dried non-crystalline SiO$_2$ featuring exposed, strained Si sites and free OH groups at an areal density of 1.4 nm⁻², PH3 adsorbed, cell footprint 1.45 nm² by r2SCAN+rVV10 (remark: not checked against measurements; one patch of a glass that a learned potential made; the slab has a lower form) → energy of molecular adsorption, with negative values meaning bound -0.65 eV
bare TiN(100), HfCl4 adsorbed on a full inhibitor layer of pyridine (bound by pyridine → C5H4N* + ½ H2; 4.5 per nm²), 1.78 nm² cell by optB88-vdW//r2SCAN+rVV10 (remark: not checked against measurements) → energy of molecular adsorption, with negative values meaning bound -0.52 eV
bare (110) face of tungsten, HfCl4 adsorbed on a full inhibitor layer of diethyl disulfide (bound by Et2S2 → 2 C2H5S*; 2.7 per nm²), less one molecule per cell,, cell footprint 1.48 nm² by rev-vdW-DF2//r2SCAN+rVV10 (remark: not checked against measurements; it binds more strongly between the inhibitors) → energy of molecular adsorption, with negative values meaning bound -0.50 eV
bare (110) face of molybdenum, tetrakis(dimethylamido)hafnium adsorbed on a full inhibitor layer of ethanol (bound by EtOH → C2H5O* + ½ H2; 5.9 per nm²), less one molecule per cell,, cell footprint 1.54 nm² by r2SCAN+rVV10 (remark: not checked against measurements; the reference layer relaxed to a lower form) → energy of molecular adsorption, with negative values meaning bound -0.66 eV